Calculated properties

formula  system  theory  remark  result
β-ZrF₄(100) slab  ligand transfer F* + Ga(CH3)3 → CH3* + GaF(CH3)2, which hands CH3 to a top Zr atom (originally bonded to 6 F), in-plane supercell area: 1.54 nm2  rev-vdW-DF2//r²SCAN+rVV10  not checked against measurements  reactant adsorption energy before reaction (negative means binding) -0.65 eV; energy change of reaction, separated reactants to products after desorption 1.03 eV; reaction energy to the adsorbed products, referenced to the separated reactants, excluding desorption -0.65 eV; reaction energy of the product desorption step 1.69 eV
α-cristobalite SiO₂(101) with a single-silanol density of 4.9 nm⁻²  reaction O-TiBr3* + H2O → O-TiBr2(OH)* + HBr (co-reactant's ligand exchange; following O-H* + TiBr4 → O-TiBr3* + HBr; the grafted Ti is bonded to one O of the surface), computational cell spanning 1.63 nm^2  HSE06-D3(BJ)//r²SCAN+rVV10  not checked against measurements  E_ads before reaction (negative = bound) -0.99 eV; final-state energy with the by-product desorbed, referenced to the isolated reactants 0.11 eV; ΔE_rxn from separated reactants to products still adsorbed on the surface -0.34 eV; energy cost of releasing the product molecule from the surface into the gas phase 0.45 eV
wurtzite ZnO(10-10) surface, hydroxylated to 3.0 terminal OH nm⁻² and 3.0 bridging OH nm⁻², with 3.0 H₂O nm⁻²  reaction O-H* + AlMe3 → O-AlMe2* + CH4 (first ligand exchange), 1.34 nm² simulation cell  rev-vdW-DF2//r²SCAN+rVV10  not checked against measurements  reactant adsorption energy (negative if bound) -1.28 eV; energy change on going from the separated reactants to the separated products -2.85 eV; reaction energy to the adsorbed product state, referenced to the separated reactants, before desorption -3.03 eV; E_des (product) 0.18 eV
Si(100)-(2×1), with one H on each dimer atom  etch step (*Si)2(*SiH)Si• + CH2F2(g) → (*Si)2(*SiH)SiF + CH2F(g) (the dangling bond taking F from CH2F2), 1.18 nm² cell  r²SCAN+rVV10  not checked against measurements  E_ads of the reactant (negative if bound) -0.20 eV; ΣE(isolated products) − ΣE(isolated reactants) -0.67 eV; E(adsorbed products) − E(separated reactants) -0.90 eV; energy required to desorb the volatile reaction product 0.23 eV
Si₀.₅Ge₀.₅(100)-(2×1) slab with every dimer atom bonded to a single F  etch step F2(g) → F (on a further Ge) + F (on a further Si), with the surface's Si-Ge and Ge-F parted, and Ge-F formed (the first reaction of F2 near the Si-Si back bond of (*Si)SiF3; once the site has reacted with 2 F2), near the site: one Si atom starts bonded to Si at 2.34, Si at 2.36, Si at 2.38, Ge at 2.40 Å, 1.22 nm² cell  rev-vdW-DF2//r²SCAN+rVV10  not checked against measurements; one random arrangement of the alloy  reactant adsorption energy before reaction (negative means binding) -0.14 eV; energy change from the separated reactants to the product -5.73 eV
amorphous Si2N2O with 1.7 NH2, 3.4 OH and 3.4 NH per nm²  etch step (*N)(*O)2Si(OH) + H2O(g) → (*N)(*O)Si(OH)2 + *OH (H2O breaking the Si-O back bond), at the Si that starts bonded to O at 1.62, O at 1.63, O at 1.63 and N at 1.71 Å, whose 1.63 Å bond breaks, 1.18 nm² cell  HSE06-D3(BJ)//r²SCAN+rVV10  not checked against measurements; one patch of a glass that a learned potential made; one site of one small amorphous model; the surface is metastable, as it has a lower form  E_ads of the reactant (negative if bound) -0.95 eV; ΔE_rxn (separated reactants → product, best site found) -0.32 eV
hydroxylated β-Ga₂O₃ substrate, (010) face, OH site density 5.8 nm^-2 (terminal) and 5.8 nm^-2 (bridging)  reaction O-H* + WF6 → O-WF5* + HF (first ligand exchange), 1.37 nm² simulation cell  r²SCAN+rVV10  not checked against measurements; a more strongly bound state lies off this path  reactant adsorption energy (negative if bound) -1.14 eV
m-ZrO₂(-111) surface, adsorbate-free  reaction TiCl4 → TiCl3* + Cl* (dissociative adsorption), computational cell spanning 1.33 nm^2  HSE06-D3(BJ)//r²SCAN+rVV10  not checked against measurements  E_ads before reaction (negative = bound) -3.39 eV; relative energy of the product (non-interacting reactants taken as zero) -3.39 eV; reaction energy from separated reactants to product at the most stable site found -3.43 eV